Simulation summary

Compound  System  Theory  Remark  Result
reduced-density amorphous InGaZnO4 (ρ = 4.75 g cm⁻³)  Ga atom (bonded to 4 O; 3.00 Å from the defect) at interstitial H (charge -1; as a hydroxyl; nearest metals Zn at 2.4 Å, In at 2.7 Å, Ga at 3.0 Å, Zn at 3.4 Å and Zn at 4.0 Å)  HSE06 on r2SCAN geometries  such values missed their lab check; a learned potential made the glass; metals trap two of the electrons, and in HSE06 such forms are almost never as stable as charge +1; includes a lasting rearrangement of the glass  ⁷¹Ga quadrupolar coupling constant C_Q -24.1 MHz
amorphous In-Ga-Zn oxide (In:Ga:Zn = 2:1:1)  Ga atom (bonded to 5 O; to 6 O without the defect; 2.45 Å from the defect) at an O vacancy holding two H (charge +2; as one H on metal and a hydroxyl; the missing O was bonded to 1 In, 1 Ga and 2 Zn; nearest metals In at 1.8 Å, Zn at 2.0 Å, Zn at 2.2 Å, Ga at 2.4 Å and Zn at 3.6 Å)  LAK on r2SCAN geometries  such values missed their lab check; a learned potential made the glass  ⁷¹Ga quadrupolar coupling constant C_Q 16.5 MHz
amorphous Ga2O3 (a-Ga2O3)  Ga atom (bonded to 4 O at 1.87 to 1.91 Å), defect-free quenched configuration #4  LAK on r2SCAN geometries  such values missed their lab check; a learned potential made the glass  ⁷¹Ga quadrupolar coupling constant C_Q -17.9 MHz
amorphous 2:1:2 indium-gallium-zinc oxide  Ga atom (bonded to 4 O at 1.83 to 1.92 Å), defect-free quenched configuration #4  r²SCAN  such values missed their lab check; a learned potential made the glass  ⁷¹Ga quadrupolar coupling constant C_Q 12.4 MHz; η (EFG) 0.78
amorphous 1:3:2 indium-gallium-zinc oxide  Ga atom (bonded to 5 O at 1.86 to 2.07 Å), defect-free quenched configuration #2  r2SCAN with semicore states  such values missed their lab check; a learned potential made the glass  ⁷¹Ga quadrupolar coupling constant C_Q 12.1 MHz
amorphous 2:3:1 indium-gallium-zinc oxide  Ga atom (bonded to 4 O; 3.07 Å from the defect) at an O vacancy holding one H (charge -1; as H on metal; the missing O was bonded to 1 In and 2 Ga; nearest metals Ga at 1.6 Å, Ga at 2.2 Å, In at 2.5 Å, Ga at 2.7 Å and Ga at 3.5 Å)  LAK on r2SCAN geometries  such values missed their lab check; a learned potential made the glass; it may ionize in a larger cell; metals trap two of the electrons, and in HSE06 such forms are almost never as stable as charge +1  ⁷¹Ga quadrupolar coupling constant C_Q -26.0 MHz
amorphous oxide of Ga and Zn in the atomic ratio 1:2  Ga atom (bonded to 4 O; 3.02 Å from the defect) at interstitial H (charge -1; as H on metal; nearest metals Zn at 1.6 Å, Zn at 1.7 Å, Zn at 2.9 Å, Ga at 3.0 Å and Zn at 3.2 Å)  r²SCAN  such values missed their lab check; a learned potential made the glass; usually not the lowest form at this charge  ⁷¹Ga quadrupolar coupling constant C_Q -23.2 MHz; η (EFG) 0.54
amorphous 3:1:1 indium-gallium-zinc oxide  Ga atom (bonded to 4 O at 1.80 to 1.94 Å), defect-free quenched configuration #3  r2SCAN with semicore states  such values missed their lab check; a learned potential made the glass  ⁷¹Ga quadrupolar coupling constant C_Q 21.4 MHz
amorphous Ga-Zn oxide (Ga:Zn = 2:1)  Ga atom (with a share of the trapped electrons; neighbours O at 1.88, 1.92 and 1.93 Å; nearest metal Ga at 2.57 Å; 1.58 Å from the defect) at an O vacancy (charge 0; the missing O was bonded to 3 Ga; nearest metals Ga at 1.6 Å, Ga at 1.7 Å, Ga at 2.4 Å, Ga at 2.8 Å and Zn at 3.1 Å)  r²SCAN  such values missed their lab check; a learned potential made the glass; includes a lasting rearrangement of the glass  ⁷¹Ga quadrupolar coupling constant C_Q -13.6 MHz; η (EFG) 0.23
amorphous In-Ga oxide (In:Ga = 1:5)  Ga atom (bonded to 4 O at 1.82 to 1.87 Å) (the higher in coupling of 2 such), defect-free, quenched sample 1  LAK on r2SCAN geometries  such values missed their lab check; a learned potential made the glass  ⁷¹Ga quadrupolar coupling constant C_Q 7.2 MHz
amorphous 1:1:2 indium-gallium-zinc oxide  Ga atom (bonded to 4 O; 3.68 Å from the defect) at interstitial H (charge -1; as a hydroxyl; nearest metals Zn at 2.4 Å, Ga at 2.6 Å, Ga at 2.7 Å, Zn at 3.0 Å and Ga at 3.0 Å)  r²SCAN  such values missed their lab check; a learned potential made the glass; metals trap two of the electrons, and in HSE06 such forms are almost never as stable as charge +1  ⁷¹Ga quadrupolar coupling constant C_Q 9.2 MHz; η (EFG) 0.56